Simulation summary

nickel formate dihydrate in No. 14 by r2SCAN+U+rVV10 → mean atomic volume 9 Å³ per atom
C16H11NO3 in No. 2 by r2SCAN+rVV10 → nearest-neighbour H–N distance 1.03 Å, nearest-neighbour C–H distance 1.08 Å, nearest-neighbour C–O distance 1.22 Å, nearest-neighbour C–C distance 1.38 Å
CoFeCrO4 in No. 91 by r2SCAN+U → depth of the opposite-spin VBM below the overall VBM 0.21 eV, onset of opposite-spin states above the bottom of the conduction band 1.11 eV
CuP15 in No. 2 by r2SCAN+rVV10 → compression modulus 30 GPa
Sr2HgSbAs in Cmc21 by r2SCAN with spin–orbit coupling → spin-splitting energy ΔE (VB) 13 meV, valence-band spin-splitting strength α_v 0.89 eV Å, conduction-band spin splitting 27 meV, spin-splitting parameter α of the conduction band 1.0 eV Å
Tl3BiSc2Te6 in No. 12 by r2SCAN+rVV10 → m* of holes at 2° from the normal to (001) 0.17 m₀, m_h at 2° to [100] 0.29 m₀, hole effective mass along [010] 0.30 m₀
MnPd15Sn4 in No. 123 by r²SCAN → mean Bader charge on manganese atoms 0.97 e, mean Bader charge on palladium atoms -0.30 e, mean Bader charge on tin atoms 0.88 e
BiSn3Te6 in No. 11 by r2SCAN+rVV10 → N(E_F) 0.24 per eV per atom